DFT results

We ran HSE06+D3 on In3GaTe4 [P3m1] and found that its calculated Eg^dir is 0.64 eV and its mass density is 5.97 g cm⁻³.